| Compound | Symmetry | Theory | Relative energy vs. the C2/m ordering with 42% heteroatomic pairs [meV atom⁻¹] |
|---|---|---|---|
| ordered Sc0.75In0.25N | Cmmm, no. 65 | PET-OMat-S (machine-learned potential) | 3.489 |